Computed values

According to rev-vdW-DF2//r2SCAN+rVV10, the removal of one surface atom as ZnF2(g) on rearranged OH-terminated amorphous InGaZnO₄ with 1.7 OH/nm² replaced by F (in-plane supercell area: 1.16 nm2) (remark: not checked against measurements; an upper bound; one patch of a glass that a learned potential made) has a lowest removal energy found among the sites, with any ligands supplied by the surface of 4.30 eV.

According to RPBE//r2SCAN+rVV10, the removal of one surface atom as GeH4(g) on originally adsorbate-free Ge(100) with buckled dimer rows in p(2×2) order, with 4.7 H nm⁻² added by adsorption (in-plane supercell area: 1.28 nm2) (remark: not checked against measurements; an upper bound) has a lowest removal energy found among the sites, with any ligands supplied by the surface of 2.88 eV.

According to HSE06//r2SCAN+rVV10, the removal of one surface atom as H2O(g) on F-bearing a-HfO₂ + 1.7 HF(ads)/nm² in a rearranged geometry (in-plane supercell area: 1.20 nm2) (remark: not checked against measurements; a rebuilt layer, which a real surface needn't reach; an upper bound; one patch of a glass that a learned potential made) has a lowest removal energy found among the sites, with any ligands supplied by the surface of 1.11 eV.

According to RPBE//r2SCAN+rVV10, the removal of one surface atom as ZrF4(g) on rearranged form of fluorinated monoclinic ZrO2(-111), with F, after adsorbing 1.5 HF per nm² (1.33 nm² cell) (remark: not checked against measurements; an upper bound) has a lowest removal energy found among the sites, with any ligands supplied by the surface of 0.12 eV.

At the r2SCAN+rVV10 level, the removal of one surface atom as Al(g) on N/Al(110) with 1.1 N atoms nm⁻² adsorbed on the originally clean surface (in-plane supercell area: 0.90 nm2) (remark: not checked against measurements; an upper bound) shows a lowest removal energy found among the sites, with any ligands supplied by the surface of 3.74 eV.

At the rev-vdW-DF2//r2SCAN+rVV10 level, the removal of one surface atom as AlF3(g) on clean AlN(10-10) surface after uptake of 6.5 F atoms/nm² (in-plane supercell area: 0.93 nm2) (remark: not checked against measurements; a rebuilt layer, which a real surface needn't reach; an upper bound) shows a lowest removal energy found among the sites, with any ligands supplied by the surface of 6.94 eV.

According to RPBE//r2SCAN+rVV10, the removal of one surface atom as TaO2(g) on initially bare cubic TaN(100), after replacing 2.6 N per nm² by O (in-plane supercell area: 0.77 nm2) (remark: not checked against measurements; a rebuilt layer, which a real surface needn't reach; an upper bound; r2SCAN+rVV10's magnetism here may be an artefact; the starting surface has a lower form) has a lowest removal energy found among the sites, with any ligands supplied by the surface of 5.23 eV.

At the RPBE//r2SCAN+rVV10 level, the removal of one surface atom as InF(g) on InP(110) (initially clean) + 4.1 HF(ads) per nm² (in-plane supercell area: 1.47 nm2) (remark: not checked against measurements; a rebuilt layer, which a real surface needn't reach; an upper bound) shows a lowest removal energy found among the sites, with any ligands supplied by the surface of 1.77 eV.